## GdPd$_{2}$In (space group Fm$\bar{3}$m, #225)
r2SCAN results
average Bader volume of Gd: 16.1 Å^3
average Bader volume of Pd: 21.4 Å^3
average Bader volume of In: 19.5 Å^3

## Rb2PtCl6 (space group Fm-3m)
r2SCAN+rVV10 results
average Bader volume of Rb: 26.2 Å^3
average Bader volume of Pt: 14.1 Å^3
average Bader volume of Cl: 28.3 Å^3